Calculated properties

LC-ωPBE-D3(BJ)/SMD//B3LYP-D4 run on the aqueous cleavage of the Si-C bond of Si(OH)3-CH2SiH3 (a cluster model of SiC or SiCO) by water (helped by ethylenediamine), 3 further explicit waters, etchant at 1 mol/L, an alternative to the lowest path found, associative path (remark: this method missed its lab check) finished: Gibbs free energy of activation ΔG‡ at 25 °C for the greatest climb from the reactants or any previously reached minimum = 140.4 kJ mol⁻¹
PBEsol on rescaled r²SCAN geometries (VASP) run on SiC (P6₃mc), C_Si at the (4,1) SF on (0001), 4H structure, Zhdanov indices listed towards the silicon face, 0 charge state, its cubic site in the unfaulted crystal taken as zero (remark: not checked against measurements) finished: E_site at d = 0.3 Å from the fault center (cation-face side, cubic layer) = 0.022 eV, relative energy of the site in a cubic-stacked layer 2.2 Å from the fault centre towards the anion-terminated face = 0.018 eV, relative energy of the site in a cubic-stacked layer 4.7 Å from the fault centre towards the anion-terminated face = -0.012 eV
r²SCAN on HSE06 geometries run on sapphire (Al₂O₃), Fe substitutional on Al, charge -2, spin 3/2, about C3 symmetry, nucleus: O with 3 Al at 1.78 to 1.89 Å and 1 Fe at 2.29 Å, 2.29 Å from the atom with the most spin, mean of 3 alike finished: ¹⁷O nuclear quadrupole coupling e²Qq/h = 2.62 MHz, local spin population from Voronoi analysis = 0.032 electrons
rev-vdW-DF2 run on the reaction Ni(CH2CHCH2)2(g) + Si2H6(g) → NiSi2(s) + 2 CH3CHCH2(g) + 2 H2(g) (remark: this method missed its lab check, putting depositions too far uphill) finished: E_elec(products) − E_elec(reactants) = -3.20 eV, ΔrG at 200 °C, pi = 1 bar for every gas = -4.26 eV, ΔrG at 300 °C, pi = 1 bar for every gas = -4.50 eV, ΔrG at 400 °C, pi = 1 bar for every gas = -4.73 eV
ωB97M-V//PBE0-D3(BJ) run on gas-phase reaction La(iPr-fmd)3 + NH3 → La(NH2)(iPr-fmd)2 + HiPr-fmd, iPr-fmd: N,N'-diisopropylformamidinato (remark: not checked against measurements; the saddle lies below the separated products; the barrier from the reactants' complex may be much higher) finished: ΔH‡ (298 K), one step, relative to separated reactants = 0.5 kJ mol⁻¹, Δ‡G (one step, 298 K, 1 bar, from separated reactants) = 48 kJ mol⁻¹, Δ‡G (one step, 500 K, 1 bar, from separated reactants) = 80 kJ mol⁻¹, Δ‡G (one step, 700 K, 1 bar, from separated reactants) = 110 kJ mol⁻¹
rev-vdW-DF2//r²SCAN+rVV10 run on amorphous TiO₂ with 4.1 OH per 100 Å² of surface, reaction O-H* + Mo(MeCp)(CO)2(NO) → O-Mo(CO)2(NO)* + MeCpH (Mo(MeCp)(CO)2(NO) = dicarbonyl(methylcyclopentadienyl)(nitrosyl)molybdenum), simulation cell cross-section 1.46 nm² (remark: r2SCAN+rVV10 missed its lab check on barriers; one patch of a glass that a learned potential made) finished: activation energy Ea referenced to the adsorbed state = 1.03 eV, apparent barrier (transition state vs. separated reactants) = 0.23 eV
r²SCAN+rVV10 run on methylated amorphous SiO₂ as a model for SiOCH, with 2.8 Si–CH₃ nm⁻² and 1.4 OH nm⁻², reaction tBuCOOH → C5H10O2(CH3)* (in which the surface's Si-C bond parts, with what it took from the surface in brackets; tBuCOOH = pivalic acid), simulation cell cross-section 1.45 nm² (remark: not checked against measurements; one patch of a glass that a learned potential made; the slab may have a lower form) finished: ΔE, separated reactants → adsorbed products = -0.87 eV
r2SCAN meta-GGA run on monoclinic (P21/c) ZrO2, clamped to the polar phase's (011) plane at 0% biaxial strain, in its own lowest orientation (remark: not checked against measurements) finished: mean static dielectric constant at fixed strain = 25.9, static permittivity normal to the film (at fixed strain, with its long axis at about 45° to the film's normal, its twofold axis in the film's plane and the normal within its acute angle) = 21.9, ε∞ (mean) = 4.87, lowest eigenvalue of the clamped static dielectric tensor = 18.1, second-largest principal static permittivity at constant strain = 28.1, highest principal static relative permittivity at constant strain = 31.5
DFT (PBEsol) run on Ti₂CdC (P6₃/mmc), DFT-r2SCAN optimised crystal structure finished: ρ₀λ product along a (constant mean free path approximation) = 10.4 ×10⁻¹⁶ Ω m², product of bulk resistivity and electron mean free path for current along c, with constant mean free path = 42.8 ×10⁻¹⁶ Ω m², ρλ (constant λ, from direction-averaged σ) = 13.9 ×10⁻¹⁶ Ω m²
HSE06 (relaxed in HSE06) run on interstitial hydrogen in amorphous indium gallium oxide (In:Ga = 1:2), mean over samples (remark: a learned potential made the glass; the activation energy is too high, to judge by measurements) finished: long-range Em from the lowest-energy site in the +1 charge state = 1.41 eV
ωB97M(2)//PBE0-D3(BJ) run on gas-phase reaction TeH(nPr) → Te + C3H8 (remark: not checked against measurements; the products need a change of spin) finished: ΔH‡_298K for a single step = 160.4 kJ mol⁻¹
DFT (PBEsol) run on 5-atom copper cluster on the (100) surface of copper, lowest-energy structure found, unreacted with the surface (remark: the same calculation in r2SCAN+rVV10 missed its lab check; a larger cell may hold a lower, longer shape) finished: −E_form per atom of the adsorbed cluster, relative to isolated adatoms (positive = stable) = 0.35 eV, energy to remove one atom from the cluster as an isolated adatom = 0.38 eV, E_form per atom (vs. bulk metal) = 0.37 eV, mean adsorption energy per atom relative to free atoms (positive = exothermic) = 3.71 eV, ΔE of fission into supported clusters of size 3 and 2 = 0.55 eV